First-principles data

tetragonal CoPtCuAl5 (space group P4mm, #99), (110)-oriented surface, 4.0 Å film by PBEsol → density of states N(E) averaged over approximately E_F ± 0.2 eV 0.643 states/eV per atom, largest on-site spin moment 0.000 μB
tetragonal Ru2RhPt (space group P4mm, #99) by WC → density of states N(E) averaged over approximately E_F ± 0.2 eV 1.112 states/eV per atom, Fermi velocity averaged over the Fermi surface 4.763 10⁵ m/s